DFT results

According to r2SCAN, the (110) surface of IrNiO4 [I41md] (4.4 Å film) (remark: doubtful: the cell isn't fully relaxed) has a magnetic moment of 0.50 μB/atom.
At the r2SCAN+rVV10 level, LiAg3Ru2O6 [C2/m] shows a magnetic moment of 0.33 μB/atom.
According to HSE06, Fe6PdPt3Ni4 [P1] (remark: doubtful: the cells may be in different spin or electronic states, so their differences needn't come from the stated change) has a magnetic moment of 1.70 μB/atom.
At the r2SCAN level, Co2NiPt7Pd2 [I4mm] shows a magnetic moment of 0.69 μB/atom.
At the PBEsol level, Pt2Co4NiAl7 [Pm] shows a magnetic moment of 0.16 μB/atom.
At the r2SCAN level, the (101) surface of CoPd2Al3 [P4/mmm] (11.1 Å film) shows a magnetic moment of 0.10 μB/atom.
At the r2SCAN+rVV10 level, the (110) surface of Sc4TiIn5 [P4/mmm] (8.8 Å film) shows a magnetic moment of 0.00 μB/atom.
According to r2SCAN+rVV10, the (001) face of TlFeBr3 [Pnma] (7.5 Å film) has a magnetic moment of 0.80 μB/atom.
According to GAM, the (110) face of CoPt2 [I4/mmm] (7.6 Å film) has a magnetic moment of 0.99 μB/atom.
At the r2SCAN level, Hf5MnSb2 [I4/mcm] shows a magnetic moment of 0.18 μB/atom.
According to HSE06, the (110) face of Fe5PtPd3Ni [P4mm] (5.6 Å film) has a magnetic moment of 1.90 μB/atom.
According to HSE06, Co2Ni2Cu [P-3m1] has a magnetic moment of 1.10 μB/atom.